DFT results

According to r2SCAN, Zr₄TiMoN₆ (Amm2, #38) has a calculated band gap of 0.0 eV.